Computed values

compound & symmetry & case & method & remark & result \\
\hline
cubic RuTi & Pm-3m, cubic & vacancy-mediated migration of Zr, on Ti's site, paired with a vacancy of Ti, rich limits set by the pure elements or spontaneous vacancies, ignoring other compounds & optB86b-vdW on r²SCAN geometries & the same calculation in r2SCAN missed its lab check; an upper bound; diffusion in real samples may be far faster & activation energy for diffusion including vacancy formation in the ruthenium-rich limit 4.33 eV; activation energy for diffusion including vacancy formation in the titanium-rich limit 5.86 eV \\
cubic TiN & Fm-3m, cubic & vacancy-mediated migration of Sn, on N's site, paired with a vacancy of N, rich limits set by the pure elements or spontaneous vacancies, ignoring other compounds & PBEsol on r²SCAN geometries & the same calculation in r2SCAN missed its lab check; diffusion in real samples may be far faster & activation energy for diffusion including vacancy formation in the titanium-rich limit 2.85 eV; activation energy for diffusion including vacancy formation in the nitrogen-rich limit 5.39 eV \\
Nb2N & P-31m & Au migration by the vacancy mechanism, on Nb's site, paired with a vacancy of Nb, rich limits set by the pure elements or spontaneous vacancies, ignoring other compounds & PBEsol on r²SCAN geometries & the same calculation in r2SCAN missed its lab check; diffusion in real samples may be far faster & activation energy for diffusion including vacancy formation in the niobium-rich limit 6.11 eV; activation energy for diffusion including vacancy formation in the nitrogen-rich limit 4.50 eV \\
tetragonal WSi2 & I4/mmm, tetragonal & vacancy-mediated migration of K, on Si's site, paired with a vacancy of Si, rich limits set by the pure elements or spontaneous vacancies, ignoring other compounds & optB86b-vdW on r²SCAN geometries & the same calculation in r2SCAN missed its lab check; may not be converged with the cell's size; diffusion in real samples may be far faster & activation energy for diffusion including vacancy formation in the tungsten-rich limit 1.79 eV; activation energy for diffusion including vacancy formation in the silicon-rich limit 2.25 eV \\
hexagonal Ti & P63/mmc, hexagonal & vacancy-mediated migration of Li, on Ti's site, paired with a vacancy of Ti & r2SCAN meta-GGA & this method missed its lab check on differences between solutes; a structure wasn't relaxed in its final electronic state & E_a for diffusion, equilibrium c_v 2.74 eV; E_a for diffusion at constant c_v 0.40 eV \\
hexagonal NbN & P-6m2, hexagonal & vacancy-mediated migration of Sb, on N's site, paired with a vacancy of N, rich limits set by the pure elements or spontaneous vacancies, ignoring other compounds & r2SCAN meta-GGA & this method missed its lab check; a structure wasn't relaxed in its final electronic state; diffusion in real samples may be far faster & activation energy for diffusion including vacancy formation in the niobium-rich limit 5.68 eV; activation energy for diffusion including vacancy formation in the nitrogen-rich limit 8.34 eV \\
cubic RhAl & Pm-3m, cubic & vacancy-mediated migration of Fe, on Rh's site, paired with a vacancy of Rh, rich limits set by the pure elements or spontaneous vacancies, ignoring other compounds & RPBE on r²SCAN geometries & the same calculation in r2SCAN missed its lab check; an upper bound; diffusion in real samples may be far faster & activation energy for diffusion including vacancy formation in the rhodium-rich limit 5.08 eV; activation energy for diffusion including vacancy formation in the aluminum-rich limit 3.50 eV \\
orthorhombic Mo2C & Pbcn, orthorhombic & vacancy-mediated migration of Li, on Mo's site, paired with a vacancy of Mo, axes a < c < b, rich limits set by the pure elements or spontaneous vacancies, ignoring other compounds & PBEsol on r²SCAN geometries & the same calculation in r2SCAN missed its lab check; diffusion in real samples may be far faster & activation energy for diffusion including vacancy formation in the molybdenum-rich limit 5.63 eV; activation energy for diffusion including vacancy formation in the carbon-rich limit 5.33 eV \\
cubic CoSi2 & Fm-3m, cubic & vacancy-mediated migration of Ni, starting from Ni on Si's site and a vacancy of Si, whose lowest pair has Ni moved to Co's site, rich limits set by the pure elements or spontaneous vacancies, ignoring other compounds & r2SCAN meta-GGA & this method missed its lab check; an upper bound; a lower path may be missing; diffusion in real samples may be far faster & activation energy for diffusion including vacancy formation in the cobalt-rich limit 2.79 eV; activation energy for diffusion including vacancy formation in the silicon-rich limit 3.40 eV \\
Hf & P63/mmc & Au migration by the vacancy mechanism, on Hf's site, paired with a vacancy of Hf & optB86b-vdW on r²SCAN geometries & the same calculation in r2SCAN missed its lab check on differences between solutes & E_a for diffusion, equilibrium c_v 2.99 eV; E_a for diffusion at constant c_v 0.67 eV \\
hexagonal Os & P63/mmc, hexagonal & vacancy-mediated migration of Y, on Os's site, paired with a vacancy of Os & r2SCAN meta-GGA & this method missed its lab check on differences between solutes & E_a for diffusion, equilibrium c_v 5.39 eV; E_a for diffusion at constant c_v 2.12 eV \\
cubic Mo3Al & Pm-3n, cubic & vacancy-mediated migration of Li, on Mo's site, paired with a vacancy of Mo, rich limits set by the pure elements or spontaneous vacancies, ignoring other compounds & PBEsol on r²SCAN geometries & the same calculation in r2SCAN missed its lab check; an upper bound; diffusion in real samples may be far faster & activation energy for diffusion including vacancy formation in the molybdenum-rich limit 5.99 eV; activation energy for diffusion including vacancy formation in the aluminum-rich limit 5.68 eV \\
cubic Al3Sc & Pm-3m, cubic & vacancy-mediated migration of Re, on Al's site, paired with a vacancy of Al, rich limits set by the pure elements or spontaneous vacancies, ignoring other compounds & RPBE on r²SCAN geometries & the same calculation in r2SCAN missed its lab check; diffusion in real samples may be far faster & activation energy for diffusion including vacancy formation in the aluminum-rich limit 3.54 eV; activation energy for diffusion including vacancy formation in the scandium-rich limit 2.96 eV \\
tetragonal Ru2Al3 & I4/mmm, tetragonal & vacancy-mediated migration of Mo, on Ru's site, paired with a vacancy of Ru, rich limits set by the pure elements or spontaneous vacancies, ignoring other compounds & r2SCAN meta-GGA & this method missed its lab check; an upper bound; diffusion in real samples may be far faster & activation energy for diffusion including vacancy formation in the ruthenium-rich limit 5.56 eV; activation energy for diffusion including vacancy formation in the aluminum-rich limit 3.64 eV \\
hexagonal Ta2AlC & P63/mmc, hexagonal & vacancy-mediated migration of Na, on Al's site, paired with a vacancy of Al & RPBE on r²SCAN geometries & the same calculation in r2SCAN missed its lab check; diffusion in real samples may be far faster & activation energy for diffusion including the vacancy formation energy relative to bulk aluminum 3.62 eV \\
cubic OsAl & Pm-3m, cubic & vacancy-mediated migration of La, starting from La on Os's site and a vacancy of Os, whose lowest pair has La moved to Al's site, rich limits set by the pure elements or spontaneous vacancies, ignoring other compounds & PBEsol on r²SCAN geometries & the same calculation in r2SCAN missed its lab check; an upper bound; diffusion in real samples may be far faster & activation energy for diffusion including vacancy formation in the osmium-rich limit 4.04 eV; activation energy for diffusion including vacancy formation in the aluminum-rich limit 3.34 eV \\
cubic Ni3Si & Pm-3m, cubic & vacancy-mediated migration of Mg, on Ni's site, paired with a vacancy of Ni, rich limits set by the pure elements or spontaneous vacancies, ignoring other compounds & optB86b-vdW on r²SCAN geometries & the same calculation in r2SCAN missed its lab check; an upper bound; diffusion in real samples may be far faster & activation energy for diffusion including vacancy formation in the nickel-rich limit 2.42 eV; activation energy for diffusion including vacancy formation in the silicon-rich limit 1.82 eV \\
hexagonal Ti2AlC & P63/mmc, hexagonal & vacancy-mediated migration of Nb, on Al's site, paired with a vacancy of Al & PBEsol on r²SCAN geometries & the same calculation in r2SCAN missed its lab check; an upper bound; diffusion in real samples may be far faster & activation energy for diffusion including the vacancy formation energy relative to bulk aluminum 3.58 eV \\
cubic Mo3Si & Pm-3n, cubic & vacancy-mediated migration of Zr, on Mo's site, paired with a vacancy of Mo, rich limits set by the pure elements or spontaneous vacancies, ignoring other compounds & RPBE on r²SCAN geometries & the same calculation in r2SCAN missed its lab check; diffusion in real samples may be far faster & activation energy for diffusion including vacancy formation in the molybdenum-rich limit 4.83 eV; activation energy for diffusion including vacancy formation in the silicon-rich limit 4.42 eV \\
hexagonal TiB2 & P6/mmm, hexagonal & vacancy-mediated migration of Ca, on Ti's site, paired with a vacancy of Ti, rich limits set by the pure elements or spontaneous vacancies, ignoring other compounds & optB86b-vdW on r²SCAN geometries & the same calculation in r2SCAN missed its lab check; may not be converged with the cell's size; diffusion in real samples may be far faster & activation energy for diffusion including vacancy formation in the titanium-rich limit 11.26 eV; activation energy for diffusion including vacancy formation in the boron-rich limit 7.97 eV \\
RuSi & Pm-3m & Nb migration by the vacancy mechanism, on Ru's site, paired with a vacancy of Ru, rich limits set by the pure elements or spontaneous vacancies, ignoring other compounds & PBEsol on r²SCAN geometries & the same calculation in r2SCAN missed its lab check; may not be converged with the cell's size; an upper bound; diffusion in real samples may be far faster & activation energy for diffusion including vacancy formation in the ruthenium-rich limit 4.93 eV; activation energy for diffusion including vacancy formation in the silicon-rich limit 4.01 eV \\
orthorhombic ZrSi2 & Cmcm, orthorhombic & vacancy-mediated migration of Ti, on Zr's site, paired with a vacancy of Zr, axes c < a < b, rich limits set by the pure elements or spontaneous vacancies, ignoring other compounds & r2SCAN meta-GGA & this method missed its lab check; diffusion in real samples may be far faster & activation energy for diffusion including vacancy formation in the zirconium-rich limit 8.00 eV; activation energy for diffusion including vacancy formation in the silicon-rich limit 6.42 eV \\
hexagonal Zr & P63/mmc, hexagonal & vacancy-mediated migration of Sb, on Zr's site, paired with a vacancy of Zr & PBEsol on r²SCAN geometries & the same calculation in r2SCAN missed its lab check on differences between solutes & E_a for diffusion, equilibrium c_v 3.04 eV; E_a for diffusion at constant c_v 0.87 eV \\
Ag & Fm-3m & K migration by the vacancy mechanism, on Ag's site, paired with a vacancy of Ag & optB86b-vdW on r²SCAN geometries & the same calculation in r2SCAN missed its lab check on differences between solutes & E_a for diffusion, equilibrium c_v 1.20 eV; E_a for diffusion at constant c_v 0.26 eV \\
TiSi2 & Cmcm & Pd migration by the vacancy mechanism, on Si's site, paired with a vacancy of Si, axes a < c < b, rich limits set by the pure elements or spontaneous vacancies, ignoring other compounds & RPBE on r²SCAN geometries & the same calculation in r2SCAN missed its lab check; diffusion in real samples may be far faster & activation energy for diffusion including vacancy formation in the titanium-rich limit 1.26 eV; activation energy for diffusion including vacancy formation in the silicon-rich limit 1.95 eV \\
TaSi2 & P6222 & Os migration by the vacancy mechanism, on Ta's site, paired with a vacancy of Ta, rich limits set by the pure elements or spontaneous vacancies, ignoring other compounds & r2SCAN meta-GGA & this method missed its lab check; an upper bound; diffusion in real samples may be far faster & activation energy for diffusion including vacancy formation in the tantalum-rich limit 9.01 eV; activation energy for diffusion including vacancy formation in the silicon-rich limit 7.63 eV \\
cubic RuAl & Pm-3m, cubic & vacancy-mediated migration of Rh, on Al's site, paired with a vacancy of Al, rich limits set by the pure elements or spontaneous vacancies, ignoring other compounds & optB86b-vdW on r²SCAN geometries & the same calculation in r2SCAN missed its lab check; a lower, disordered structure isn't counted; an upper bound; the vacancy wasn't relaxed in its final electronic state; diffusion in real samples may be far faster & activation energy for diffusion including vacancy formation in the ruthenium-rich limit 5.30 eV; activation energy for diffusion including vacancy formation in the aluminum-rich limit 6.55 eV \\
Ti2CN & I41/amd & Pd migration by the vacancy mechanism, an ordered alloy, on Ti's site, paired with a vacancy of Ti & RPBE on r²SCAN geometries & the same calculation in r2SCAN missed its lab check; diffusion in real samples may be far faster & activation energy for diffusion including the vacancy formation energy relative to bulk titanium 8.43 eV \\
hexagonal MoP & P-6m2, hexagonal & vacancy-mediated migration of Cd, on Mo's site, paired with a vacancy of Mo, rich limits set by the pure elements or spontaneous vacancies, ignoring other compounds & PBEsol on r²SCAN geometries & the same calculation in r2SCAN missed its lab check; a structure wasn't relaxed in its final electronic state; a saddle isn't fully relaxed; diffusion in real samples may be far faster & activation energy for diffusion including vacancy formation in the molybdenum-rich limit 6.21 eV; activation energy for diffusion including vacancy formation in the phosphorus-rich limit 4.68 eV \\
hexagonal TaN & P-62m, hexagonal & vacancy-mediated migration of Ca, on Ta's site, paired with a vacancy of Ta, rich limits set by the pure elements or spontaneous vacancies, ignoring other compounds & r2SCAN meta-GGA & this method missed its lab check; may not be converged with the cell's size; diffusion in real samples may be far faster & activation energy for diffusion including vacancy formation in the tantalum-rich limit 7.02 eV; activation energy for diffusion including vacancy formation in the nitrogen-rich limit 4.32 eV \\
tetragonal NbAl3 & I4/mmm, tetragonal & vacancy-mediated migration of Ca, on Al's site, paired with a vacancy of Al, rich limits set by the pure elements or spontaneous vacancies, ignoring other compounds & r2SCAN meta-GGA & this method missed its lab check; diffusion in real samples may be far faster & activation energy for diffusion including vacancy formation in the niobium-rich limit 3.30 eV; activation energy for diffusion including vacancy formation in the aluminum-rich limit 3.94 eV \\
cubic ScAl & Pm-3m, cubic & vacancy-mediated migration of Mn, on Al's site, paired with a vacancy of Al, rich limits set by the pure elements or spontaneous vacancies, ignoring other compounds & r2SCAN meta-GGA & this method missed its lab check; the whole cell distorts, so it may depend on the cell's size; an upper bound; diffusion in real samples may be far faster & activation energy for diffusion including vacancy formation in the scandium-rich limit 3.23 eV; activation energy for diffusion including vacancy formation in the aluminum-rich limit 4.22 eV \\